With hybrid DFT (HSE06), we obtain for LuBiF6 (P-6) a computed band gap of 6.84 eV.
With DFT (r2SCAN), we obtain for MnTcO4 (P2/c) a density of 6.05 g/cm^3, an energy relative to the most stable decomposition products of 5 meV per atom and a cohesive energy of 5.31 eV per atom.
Calculations on hexagonal perovskite BaVS3 with DFT (r2SCAN) yield a magnetization M of 0.20 μ_B/atom.
Calculations on Cs3F (Pm-3m) with r2SCAN+rVV10 yield a V/N of 55.8 A^3/atom.
Calculations on HfTiMo (P4122) with DFT-PBE yield a magnetization M of 0.00 μ_B/atom.
Calculations on GaSeBr (Pnnm) with DD-r2SCANH with spin-orbit coupling yield a computed band gap of 3.75 eV.
Calculations on CuOsO3 (C2/m) with DFT (r2SCAN) yield a computed lowest direct bandgap of 0.45 eV.
With r2SCAN+rVV10, we obtain for PtZn3Al (P213) a computed band gap of 0.00 eV.
Calculations on AlOCl (Pmmn) with r2SCAN+rVV10 yield a computed monolayer E_g,dir − E_g of 0.29 eV, an ionisation energy of a free-standing layer of 8.23 eV, a vacuum level offset ΔE_vac between the two sides of an isolated layer of 0.00 eV, a computed bulk-to-monolayer band-gap widening of 0.20 eV and a net magnetic moment per unit area of a freestanding monolayer of 0 μB per nm².
Calculations on CsTlSe2 (C2/c) with DFT-PBE yield a density of 4.88 g/cm^3, an energy relative to the most stable decomposition products of 5 meV per atom and a cohesive energy of 2.65 eV per atom.
With DFT-PBE, we obtain for BaSiOSe2 (P21) a V/N of 30.6 A^3/atom.
Calculations on Ti4MoSiB2 (I4/mcm) with the RPA on formation and cohesion (on PBEsol's orbitals) (remark: from hcp Ti) yield a random-phase-approximation (RPA) formation energy of -0.70 eV per atom.